Q: What does r2SCAN give for Al diffusion along the Σ3 (111)[1-10] symmetric tilt grain boundary in fcc Rh (remark: this method missed its lab check)?
A: The E_m of the substitutional Al–Rh vacancy pair along [1-10] is 1.71 eV and the E_m of the substitutional Al–Rh vacancy pair along [11-2] is 1.71 eV.